Calculated properties

Crystal, System, Theory, Remark, Final-state component of the Zn 2p3/2 CLS (referenced to the substrate line) [eV]
"hydroxylated wurtzite ZnO(0001), with 5.6 bridging OH per nm²", "surface Zn atom (bonded to 3 O, and to N of the adsorbate; 1.1 Å below the adsorbate-free surface's top heavy atom) beside the adsorbed product of the step O-H* + Hf(NMe2)4 → O-Hf(NMe2)3* + HNMe2, coverage 0.92 per nm²", r²SCAN ΔSCF on r²SCAN+rVV10 geometries, "its lab check passed, but had no case like this; the slab has an unscreened polarization field; the product may have lower forms", -0.04